clean (0001) facet of Ru, reaction MoF6 → MoF5* + F*, simulation cell cross-section 1.01 nm² by optB88-vdW//r²SCAN+rVV10 (remark: r2SCAN+rVV10 missed its lab check on barriers) => activation barrier (from the adsorbed state) 0.04 eV, transition-state energy (relative to the separated reactants) -1.56 eV